First-principles data

atomic Br adsorbed on Si(100)-(2×1), with one Cl on each dimer atom (areal density of adsorbates: 0.85 nm⁻²) was studied in r2SCAN+rVV10 (remark: a bond of the surface opens; some Bader basins are ill defined), where its adsorbate net charge from Bader analysis equals -0.64 e.
Within rev-vdW-DF2, cyclo[CH2CH2CHCHCH] adsorbed on Ru(10-11) is found to have a q_ads (Bader) of -0.37 e, an adsorption-induced work function shift Δφ for a surface area of 0.93 nm² per adsorbate of -1.04 eV and a highest harmonic vibrational frequency of the adsorbate of 3055 cm^-1.
MoCl/β-Mo2N(001) (mixed Mo/N termination) was studied in rev-vdW-DF2, where its q_ads (Bader) equals -0.16 e, its adsorption-induced work function shift Δφ for a surface area of 1.08 nm² per adsorbate equals 0.74 eV and its highest harmonic vibrational frequency of the adsorbate equals 386 cm^-1.
pyridine adsorbed on β-Si3N4(0001) with 6.0 NH2 and 6.0 NH per nm² (coverage 0.67 per nm², intact) was studied in r2SCAN+rVV10, where its adsorbate net charge from Bader analysis equals 0.00 e and its ΔE_vac on adsorption equals -0.20 eV.
Rh(acac)3 adsorbed on Rh(111) precovered with 5.1 H per nm² (1.57 nm² cell, acac: acetylacetonate) was studied in rev-vdW-DF2, where its q_ads (Bader) equals -0.68 e, its Δφ on adsorption equals -1.53 eV and its highest harmonic vibrational frequency of the adsorbate equals 3112 cm^-1.
Within rev-vdW-DF2, H2 on the (110) surface of molybdenum precovered with 12.5 CO species per nm² (surface cell area 1.12 nm²) is found to have a q_ads (Bader) of 0.01 e, a Δφ on adsorption of -0.01 eV and a highest harmonic vibrational frequency of the adsorbate of 4300 cm^-1.
Within r2SCAN+rVV10, GeI4 adsorbed on silanol-terminated α-cristobalite SiO2(101), 4.9 single (non-geminal) silanols per nm² (not dissociated, surface concentration 0.61E14 cm-2) is found to have an adsorbate net charge from Bader analysis of 0.09 e and a ΔE_vac on adsorption of -0.27 eV.
Within r2SCAN+rVV10, pyrrole adsorbed on bare Cu(111) (coverage 1.14 per nm², intact) is found to have an adsorbate net charge from Bader analysis of 0.11 e and a ΔΦ of -1.08 eV.